First-principles data

C2Cl4S2 in P21/c by PET-OMat-S+D3(BJ) (machine-learned potential) → min. optical phonon freq. at Γ (imag. as negative) 13.70 1/cm
tetragonal In2Ga2AlAs5 in I-4m2, #119, -1.6% (001) biaxial strain by r²SCAN → min. optical phonon freq. at Γ (imag. as negative) 48.31 1/cm
rhombohedral MgHg3S2Te2 in R3m, #160 by PET-OMAD-S (machine-learned potential) → min. optical phonon freq. at Γ (imag. as negative) 16.66 1/cm
β-Ga2O3 in C2/m by PBEsol → min. optical phonon freq. at Γ (imag. as negative) 106.0 1/cm, ⟨ε∞⟩ 4.178, long-wavelength refractive index n∞ averaged over polarisation directions 2.044; vs lab value: electronic permittivity = 3.53 (β), refractive index = 1.95 (β, at 800 nm, approximate, anisotropy very small)